DFT results

[HSE06 ΔSCF on r2SCAN geometries] low-density amorphous InGaZnO₄ (5.24 g/cm³), In atom (with a share of the trapped electrons; neighbours O at 2.15, 2.26 and 2.30 Å; nearest metal In at 2.97 Å; 2.27 Å from the defect) at an O vacancy holding one H (charge -1; as H on metal; the missing O was bonded to 2 In and 2 Zn; nearest metals Zn at 2.1 Å, In at 2.2 Å, In at 2.3 Å, Zn at 2.3 Å and Ga at 3.4 Å) (remark: not checked against measurements; a learned potential made the glass; it may ionize in a larger cell; metals trap two of the electrons, and in HSE06 such forms are almost never as stable as charge +1; without the cell's charged background, about 0.2 eV higher per unit of positive charge): In 3d BE shift vs. mean In BE of the defect-free film = -0.29 eV